Computed values

Within r2SCAN, Al2S3 [No. 9] is found to have an ω_max of 555 cm-1, a maximum ωLO(Γ) of 555 cm-1, a first moment of the normalized phonon density of states of 287 cm-1, a Debye temperature from the mean phonon frequency of 550 K, a largest phonon band gap of 35 cm-1 and a phonon zero-point energy EZP of 53.3 meV atom⁻¹. BiLiF6 [No. 148] was studied in r2SCAN, where its ω_max equals 601 cm-1, its maximum ωLO(Γ) equals 601 cm-1, its first moment of the normalized phonon density of states equals 276 cm-1, its Debye temperature from the mean phonon frequency equals 530 K, its largest phonon band gap equals 106 cm-1 and its phonon zero-point energy EZP equals 51.4 meV atom⁻¹. Within r2SCAN+U, SrVO(PO4) [C2/c] is found to have an ω_max of 1091 cm-1, a maximum ωLO(Γ) of 1088 cm-1, a first moment of the normalized phonon density of states of 436 cm-1, a Debye temperature from the mean phonon frequency of 836 K, a largest phonon band gap of 219 cm-1 and a phonon zero-point energy EZP of 81.1 meV atom⁻¹. scheelite-type CrYO4 was studied in r2SCAN+U, where its ω_max equals 900 cm-1, its maximum ωLO(Γ) equals 884 cm-1, its first moment of the normalized phonon density of states equals 383 cm-1, its Debye temperature from the mean phonon frequency equals 735 K, its largest phonon band gap equals 173 cm-1 and its phonon zero-point energy EZP equals 71.3 meV atom⁻¹. Within r2SCAN, ordered In1.5Al0.5O3 [No. 148] is found to have an ω_max of 693 cm-1, a first moment of the normalized phonon density of states of 364 cm-1, a Debye temperature from the mean phonon frequency of 699 K, a largest phonon band gap of 33 cm-1, a phonon zero-point energy EZP of 67.7 meV atom⁻¹ and a specific heat at constant volume at 298 K of 0.405 J/g·K. Within r2SCAN, Ga5Fe6 [No. 12] is found to have an ω_max of 303 cm-1, a first moment of the normalized phonon density of states of 179 cm-1, a Debye temperature from the mean phonon frequency of 343 K, a largest phonon band gap of 0 cm-1, a phonon zero-point energy EZP of 33.3 meV atom⁻¹ and a specific heat at constant volume at 298 K of 0.375 J/g·K. Within r2SCAN, LaBN2 [No. 2] is found to have an ω_max of 1276 cm-1, a maximum ωLO(Γ) of 1276 cm-1, a first moment of the normalized phonon density of states of 512 cm-1, a Debye temperature from the mean phonon frequency of 983 K, a largest phonon band gap of 105 cm-1 and a phonon zero-point energy EZP of 95.3 meV atom⁻¹. Within r2SCAN, TaLiF6 [No. 148] is found to have an ω_max of 704 cm-1, a first moment of the normalized phonon density of states of 298 cm-1, a Debye temperature from the mean phonon frequency of 572 K, a largest phonon band gap of 144 cm-1, a phonon zero-point energy EZP of 55.5 meV atom⁻¹ and a specific heat at constant volume at 298 K of 0.538 J/g·K. In4AgSbSe8 [No. 160] was studied in r2SCAN+rVV10 (remark: may be too low, without LO-TO splitting), where its ω_max equals 225 cm-1. SnCdAg2S4 [No. 6] was studied in r2SCAN+rVV10 (remark: may be too low, without LO-TO splitting), where its ω_max equals 370 cm-1. Within r2SCAN+U, SrZnNiP2O8 [No. 2] is found to have an ω_max of 1174 cm-1, a maximum ωLO(Γ) of 1173 cm-1, a first moment of the normalized phonon density of states of 453 cm-1, a Debye temperature from the mean phonon frequency of 870 K, a largest phonon band gap of 282 cm-1 and a phonon zero-point energy EZP of 84.3 meV atom⁻¹. SnF4 [No. 139] was studied in r2SCAN+rVV10, where its ω_max equals 726 cm-1, its maximum ωLO(Γ) equals 726 cm-1, its first moment of the normalized phonon density of states equals 291 cm-1, its Debye temperature from the mean phonon frequency equals 558 K, its largest phonon band gap equals 184 cm-1 and its phonon zero-point energy EZP equals 54.1 meV atom⁻¹. AuNi3Si6 [No. 166] was studied in r2SCAN, where its ω_max equals 439 cm-1, its first moment of the normalized phonon density of states equals 265 cm-1, its Debye temperature from the mean phonon frequency equals 509 K, its largest phonon band gap equals 0 cm-1, its phonon zero-point energy EZP equals 49.3 meV atom⁻¹ and its specific heat at constant volume at 298 K equals 0.396 J/g·K. ordered In0.25Al0.75BO3 [No. 155] was studied in r2SCAN, where its ω_max equals 1465 cm-1, its maximum ωLO(Γ) equals 1453 cm-1, its first moment of the normalized phonon density of states equals 589 cm-1, its Debye temperature from the mean phonon frequency equals 1130 K, its largest phonon band gap equals 213 cm-1 and its phonon zero-point energy EZP equals 109.5 meV atom⁻¹. PbK4F6 [No. 167] was studied in r2SCAN (remark: has imaginary modes), where its ω_max equals 372 cm-1. V2CuBaO7 [No. 62] was studied in r2SCAN, where its ω_max equals 1062 cm-1, its maximum ωLO(Γ) equals 1062 cm-1, its first moment of the normalized phonon density of states equals 372 cm-1, its Debye temperature from the mean phonon frequency equals 714 K, its largest phonon band gap equals 217 cm-1 and its phonon zero-point energy EZP equals 69.2 meV atom⁻¹. FeMnS2 [No. 115] was studied in r2SCAN+rVV10 (remark: may be too low, without LO-TO splitting), where its ω_max equals 346 cm-1. GeV4Te4S4 [F-43m] was studied in r2SCAN (remark: may be too low, without LO-TO splitting), where its ω_max equals 408 cm-1. Within r2SCAN+U, Mo2Y5O12 [No. 31] is found to have an ω_max of 801 cm-1, a maximum ωLO(Γ) of 793 cm-1, a first moment of the normalized phonon density of states of 344 cm-1, a Debye temperature from the mean phonon frequency of 660 K, a largest phonon band gap of 24 cm-1 and a phonon zero-point energy EZP of 64.0 meV atom⁻¹. CoCs2Cl4 [No. 62] was studied in r2SCAN+U+rVV10, where its ω_max equals 340 cm-1, its maximum ωLO(Γ) equals 336 cm-1, its first moment of the normalized phonon density of states equals 123 cm-1, its Debye temperature from the mean phonon frequency equals 236 K, its largest phonon band gap equals 127 cm-1 and its phonon zero-point energy EZP equals 22.9 meV atom⁻¹. CrBa2O4 [No. 14] was studied in r2SCAN+U, where its ω_max equals 803 cm-1, its maximum ωLO(Γ) equals 803 cm-1, its first moment of the normalized phonon density of states equals 278 cm-1, its Debye temperature from the mean phonon frequency equals 534 K, its largest phonon band gap equals 267 cm-1 and its phonon zero-point energy EZP equals 51.8 meV atom⁻¹. BaSrMgSe3 [Pnma] was studied in r2SCAN+rVV10, where its ω_max equals 332 cm-1, its maximum ωLO(Γ) equals 332 cm-1, its first moment of the normalized phonon density of states equals 137 cm-1, its Debye temperature from the mean phonon frequency equals 263 K, its largest phonon band gap equals 90 cm-1 and its phonon zero-point energy EZP equals 25.5 meV atom⁻¹. Within r2SCAN, CdCu2GeSeS3 [No. 8] is found to have an ω_max of 378 cm-1, a maximum ωLO(Γ) of 377 cm-1, a first moment of the normalized phonon density of states of 185 cm-1, a Debye temperature from the mean phonon frequency of 354 K, a largest phonon band gap of 41 cm-1 and a phonon zero-point energy EZP of 34.4 meV atom⁻¹. Fe4TiSi3 [No. 123] was studied in r2SCAN (remark: may be too low, without LO-TO splitting), where its ω_max equals 518 cm-1. YBr3 [No. 148] was studied in r2SCAN+rVV10, where its ω_max equals 247 cm-1, its maximum ωLO(Γ) equals 246 cm-1, its first moment of the normalized phonon density of states equals 114 cm-1, its Debye temperature from the mean phonon frequency equals 219 K, its largest phonon band gap equals 21 cm-1 and its phonon zero-point energy EZP equals 21.3 meV atom⁻¹. SrCu2(TeO3)2Cl2 [P21] was studied in r2SCAN, where its ω_max equals 757 cm-1, its maximum ωLO(Γ) equals 757 cm-1, its first moment of the normalized phonon density of states equals 288 cm-1, its Debye temperature from the mean phonon frequency equals 553 K, its largest phonon band gap equals 55 cm-1 and its phonon zero-point energy EZP equals 53.6 meV atom⁻¹. BiP3O9 [No. 14] was studied in r2SCAN, where its ω_max equals 1326 cm-1, its maximum ωLO(Γ) equals 1322 cm-1, its first moment of the normalized phonon density of states equals 512 cm-1, its Debye temperature from the mean phonon frequency equals 981 K, its largest phonon band gap equals 124 cm-1 and its phonon zero-point energy EZP equals 95.1 meV atom⁻¹. double perovskite Ba2YSbO6 [Fm-3m] was studied in r2SCAN, where its ω_max equals 760 cm-1, its first moment of the normalized phonon density of states equals 296 cm-1, its Debye temperature from the mean phonon frequency equals 567 K, its largest phonon band gap equals 108 cm-1, its phonon zero-point energy EZP equals 55.0 meV atom⁻¹ and its specific heat at constant volume at 298 K equals 0.351 J/g·K. Within r2SCAN, Pd2Co [No. 71] is found to have an ω_max of 238 cm-1, a first moment of the normalized phonon density of states of 155 cm-1, a Debye temperature from the mean phonon frequency of 298 K, a largest phonon band gap of 0 cm-1, a phonon zero-point energy EZP of 28.9 meV atom⁻¹ and a specific heat at constant volume at 298 K of 0.262 J/g·K. Within r2SCAN, GePN3 [P21] is found to have an ω_max of 1341 cm-1, a maximum ωLO(Γ) of 1341 cm-1, a first moment of the normalized phonon density of states of 561 cm-1, a Debye temperature from the mean phonon frequency of 1075 K, a largest phonon band gap of 165 cm-1 and a phonon zero-point energy EZP of 104.3 meV atom⁻¹. ordered Hg0.5Zn0.5Te [No. 115] was studied in r2SCAN+rVV10, where its ω_max equals 186 cm-1, its maximum ωLO(Γ) equals 186 cm-1, its first moment of the normalized phonon density of states equals 105 cm-1, its Debye temperature from the mean phonon frequency equals 202 K, its largest phonon band gap equals 0 cm-1 and its phonon zero-point energy EZP equals 19.6 meV atom⁻¹. Within r2SCAN+U, BiGaCrO5 [C2/c] (remark: has imaginary modes; may be too low, without LO-TO splitting) is found to have an ω_max of 761 cm-1.